{"compound": "B3 aluminum phosphide", "system": "Al-site Fe (Fe_Al), neutral defect with 5 unpaired electrons, concentration 1 × 10²⁰ cm⁻³", "method": "r2SCAN + T-matrix and Boltzmann transport", "remark": "this method missed its lab check; leaves out scattering by the defect's spin or reorientation", "avg. phonon-defect scattering rate (ΔM only, f = 1 THz) [ns⁻¹]": 0.041, "avg. phonon-defect scattering rate (ΔM only, f = 1.5 THz) [ns⁻¹]": 0.25, "avg. phonon-defect scattering rate (ΔM only, f = 2 THz) [ns⁻¹]": 1.1, "avg. phonon-defect scattering rate (ΔM only, f = 3 THz) [ns⁻¹]": 16, "avg. phonon-defect scattering rate (ΔM only, f = 4 THz) [ns⁻¹]": 46, "avg. phonon-defect scattering rate (ΔM only, f = 6 THz) [ns⁻¹]": 26}
{"compound": "the reaction Mo(CO)* → Mo* + CO* on Mo/N-terminated β-Mo2N(001)", "method": "RPBE//rev-vdW-DF2", "remark": "an earlier saddle may be higher", "forward barrier Ea,fwd, referenced to the adsorbed reactant [eV]": 0.21}
{"compound": "pristine Si0.5Ge0.5(100) with buckled dimers in a p(2×2) arrangement", "system": "N atom (bonded to H and 2 C, and to Si of the surface) of intact adsorbed HNMe2, at a coverage of 0.82/nm²", "method": "HSE06 ΔSCF on r2SCAN+rVV10 geometries", "remark": "not checked against measurements; one random arrangement of the alloy", "N 1s binding energy shift referenced to N bonded to H and 2 C in gaseous HNMe2 [eV]": 1.31}
{"compound": "O(2×2)/Ru(0001) surface with hcp-site O at 1/4 ML coverage", "system": "C atom (bonded to O and 3 C; one of 4 alike) of intact adsorbed Hf(OtBu)4, at a coverage of 0.57/nm²", "method": "r2SCAN ΔSCF on r2SCAN+rVV10 geometries", "remark": "its lab check passed, but had no case like this; a bond of the surface opens", "binding energy of the C 1s photoemission line (zero at the Fermi level, calibrated using one measured line) [eV]": 286.19}